Calculated properties

Calculations on Mg3STe2 (P-3m1) with PBEsol yield a volume per atom of 22.8 Å3/atom.